First-principles data

Q: What does r2SCAN meta-GGA give for Sm2Li2Si3 [Cmcm, no. 63]?
A: The G is 57 GPa and the Young's modulus is 136 GPa.

Task: estimate the r²SCAN+rVV10 result for chalcopyrite CuBSe2 [I-42d, no. 122].
Answer: G 55 GPa and Young's modulus 139 GPa